{"formula": "Sc4AsSeS2", "sg": "#65", "xc": "r2SCAN meta-GGA", "volume per atom [Å³/atom]": 19}
{"formula": "ZnBa4O", "sg": "#63", "xc": "r2SCAN meta-GGA", "volume per atom [Å³/atom]": 45}
{"formula": "LiGe2As3", "sg": "#44", "xc": "DFT (PBEsol)", "volume per atom [Å³/atom]": 23}
{"formula": "CoRhIrTa", "sg": "#2", "xc": "BEEF-vdW", "volume per atom [Å³/atom]": 14}
{"formula": "FeRu2Nb", "sg": "#123", "xc": "r2SCAN meta-GGA", "volume per atom [Å³/atom]": 15}
{"formula": "Al2B2P3Sb", "sg": "R3m", "xc": "DFT (PBEsol)", "volume per atom [Å³/atom]": 18}
{"formula": "BaRuP", "sg": "P4/nmm", "xc": "HISS", "volume per atom [Å³/atom]": 27}
{"formula": "Sr6Te3S2Se", "sg": "#5", "xc": "DFT (PBEsol)", "volume per atom [Å³/atom]": 32}
{"formula": "PdCs2Te2", "sg": "#55", "xc": "vdW-DF3-opt1", "volume per atom [Å³/atom]": 37}
{"formula": "PbSnMo6", "sg": "#200", "xc": "DFT (PBEsol)", "volume per atom [Å³/atom]": 16}
{"formula": "GaRh6Zr", "sg": "#123", "xc": "DFT (PBEsol)", "volume per atom [Å³/atom]": 14}
{"formula": "Au9Ti", "sg": "#12", "xc": "DFT (PBEsol)", "volume per atom [Å³/atom]": 17}
{"formula": "Y2Pt", "sg": "Pnma", "xc": "DFT (PBEsol)", "volume per atom [Å³/atom]": 24}
{"formula": "Ta5Mo4", "sg": "I4/mmm", "xc": "PET-MAD-S 1.6 (machine-learned potential)", "volume per atom [Å³/atom]": 17}
{"formula": "Al11Cu", "sg": "#12", "xc": "r2SCAN meta-GGA", "volume per atom [Å³/atom]": 16}
{"formula": "YSr2SbO6", "sg": "#14", "xc": "r2SCAN meta-GGA", "volume per atom [Å³/atom]": 14}
{"formula": "Hf3S3Se2Te", "sg": "Cm", "xc": "r2SCAN+D3(BJ)", "volume per atom [Å³/atom]": 25}
{"formula": "Ti2W", "sg": "P21/m", "xc": "DFT (PBEsol)", "volume per atom [Å³/atom]": 16}
{"formula": "Bi2PbCaAs2O12", "sg": "#5", "xc": "r2SCAN meta-GGA", "volume per atom [Å³/atom]": 14}
{"formula": "Ru3WGe2", "sg": "#123", "xc": "DFT (PBEsol)", "volume per atom [Å³/atom]": 14}
{"formula": "La2Se3S", "sg": "Imm2", "xc": "r2SCAN meta-GGA", "volume per atom [Å³/atom]": 29}
{"formula": "Tl4Pd8PtNi3", "sg": "#139", "xc": "DFT (PBEsol)", "volume per atom [Å³/atom]": 15}
{"formula": "Al4B4P2Sb5As", "sg": "#1", "xc": "DFT (PBEsol)", "remark": "doubtful: it relaxed to a cell whose proportions differ from the given one's by over 8%", "volume per atom [Å³/atom]": 20}
{"formula": "Zn3CdSe2Te2", "sg": "#8", "xc": "Stillinger-Weber (force field)", "volume per atom [Å³/atom]": 27}
{"formula": "HgAg2GeSTe3", "sg": "#8", "xc": "r2SCAN meta-GGA", "volume per atom [Å³/atom]": 30}
{"formula": "Ni2CuV18P3", "sg": "#143", "xc": "DFT (PBEsol)", "volume per atom [Å³/atom]": 12}
{"formula": "SnTi2O6", "sg": "#162", "xc": "SevenNet-0 (machine-learned potential)", "volume per atom [Å³/atom]": 11}
{"formula": "Au2Sr4N", "sg": "#139", "xc": "DFT (PBEsol)", "volume per atom [Å³/atom]": 29}
{"formula": "In2Ga4Te3S3", "sg": "Cm", "xc": "HSE06+D3", "volume per atom [Å³/atom]": 28}
{"formula": "GaInSc4Y2C2", "sg": "#139", "xc": "vdW-DF2", "volume per atom [Å³/atom]": 21}
{"formula": "NbTaN2", "sg": "#189", "xc": "DFT (PBEsol)", "volume per atom [Å³/atom]": 11}
{"formula": "BiSbTe2O7", "sg": "#5", "xc": "DFT (PBEsol)", "volume per atom [Å³/atom]": 16}